Calculated properties

| Crystal | Symmetry | Method | Remark | Energy of mixing from K4AgAuSb2 and K4AgAuBi2 in the C2/m structure [meV/atom] |
|---|---|---|---|---|
| K8Ag2Au2BiSb3 | Cm | r²SCAN | doubtful: it includes the strain energy of another functional's geometry | 0.579 |